Computed values

compound, symmetry, case, functional, result
NbS, "P-6m2, #187", -, PBEsol+DMFT at 600 K with a fixed double counting, "magnetic ions' share of the states at the poorer edge of the gap by DMFT, taken as 0 if there is no gap or a wide band sets it 0.00 %"
Fe3In, "Pm-3m, #221", -, PBEsol+DMFT at 600 K with a fixed double counting, "magnetic ions' share of the states at the poorer edge of the gap by DMFT, taken as 0 if there is no gap or a wide band sets it 0.00 %; mean lasting moment of the Fe atoms by DMFT 2.08 μB"
MgNb3Fe8, "P3m1, #156", "double counting: fixed, bands: pbesol, kelvin: 600", PBEsol+DMFT at 600 K with a fixed double counting, "magnetic ions' share of the states at the poorer edge of the gap by DMFT, taken as 0 if there is no gap or a wide band sets it 0.00 %"
FePd6Au, "Fm-3m, #225", "double counting: fixed, bands: r2scan, kelvin: 600", r2SCAN+DMFT at 600 K with a fixed double counting, "magnetic ions' share of the states at the poorer edge of the gap by DMFT, taken as 0 if there is no gap or a wide band sets it 0.00 %; mean lasting moment of the Fe atoms by DMFT 3.23 μB"
YRuSiO6, "P-31c, #163", "double counting: following, bands: pbesol, kelvin: 600", PBEsol+DMFT at 600 K, "magnetic ions' share of the states at the poorer edge of the gap by DMFT, taken as 0 if there is no gap or a wide band sets it 51 %"
FePdSb4, "P2/m, #10", "double counting: fixed, kelvin: 600", PBEsol+DMFT at 600 K with a fixed double counting, "magnetic ions' share of the states at the poorer edge of the gap by DMFT, taken as 0 if there is no gap or a wide band sets it 0.00 %"
B2 FeSi, -, "double counting: fixed, bands: pbesol, kelvin: 600", PBEsol+DMFT at 600 K with a fixed double counting, "magnetic ions' share of the states at the poorer edge of the gap by DMFT, taken as 0 if there is no gap or a wide band sets it 0.00 %"
CoNi8, I4/mmm, -, r2SCAN+DMFT at 600 K with a fixed double counting, "magnetic ions' share of the states at the poorer edge of the gap by DMFT, taken as 0 if there is no gap or a wide band sets it 0.00 %; mean lasting moment of the Co atoms by DMFT 1.07 μB"